Computed values

A (010)-oriented film of Sn3Pd2RhYLa2 (thickness ≈ 13 Å, indexed as {10-10} in the underlying hexagonal cell) was studied in HISS, where its workfunction equals 2.7 eV. Within AM05, Cd at the Ag position (Cd_Ag) (next to 3 La and 6 Mg) in intermetallic MgLaAg (space group No. 157) (substitution level 1/9) is found to have an average DOS within approximately ±0.4 eV of the Fermi level of 0.952 states/eV per atom. Within PET-OMat-S (machine-learned potential), the (001) surface of PbTe2 (space group Pnnm) (7.1 Å film) is found to have a surface energy γ of 0.3 J m⁻². The (010) surface of CaAg2ZnF8 (space group C2/m) (3.4 Å film) was studied in DFT (PBEsol), where its surface energy γ equals 0.3 J m⁻². Pt at the Ni position (Pt_Ni) (site 3 of 5) in intermetallic Mn2Fe3Ni7 (space group No. 22) (4.76% Pt-doped) was studied in r2SCAN meta-GGA, where its a equals 4.996 Å, its b-axis lattice constant equals 7.394 Å, its lattice constant c equals 15.06 Å, its ⟨d⟩ from the doped site to its 12 NNs equals 2.585 Å and its change in average atomic volume equals 1.415 %. Within r2SCAN meta-GGA, Cr at the Nb position (Cr_Nb) (site 1 of 3) in niobium molybdenum aluminum carbide (Nb3MoAl2C2) (space group No. 156) (substitution level 1/12) is found to have a ΔE_sub of 1.6 eV. The (11-20) surface of Ga4AlAs4Sb (space group R3m) (6.1 Å film) was studied in DFT (PBEsol), where its surface energy γ equals 0.7 J m⁻². the (11-20) Nd2CN2O2 surface (space group No. 164) (3.8 Å thick) was studied in DFT (PBEsol), where its surface energy γ equals 0.7 J m⁻². Zn at the Cu position (Zn_Cu) in intermetallic Pd7Cu2 (space group No. 162) (25% Zn-doped) was studied in HSE06 hybrid DFT, where its average DOS within approximately ±0.4 eV of the Fermi level equals 0.739 states/eV per atom. Within DFT (PBEsol), AgBaAsTe3 (space group No. 11) is found to have an atomic volume of 30 Å3/atom. Within HSE03, zirconium nickel boride (ZrNi5B2) (space group No. 71) is found to have an average DOS within approximately ±0.2 eV of the Fermi level of 0.305 states/eV per atom. P at the N position (P_N) (site 2 of 5) in ordered Zr0.625Ti0.375N (space group No. 123) (6.25% P-doped) was studied in r2SCAN meta-GGA, where its a equals 3.215 Å, its lattice constant c equals 18.04 Å, its ⟨d⟩ from the doped site to its 6 NNs equals 2.344 Å and its change in average atomic volume equals 3.977 %.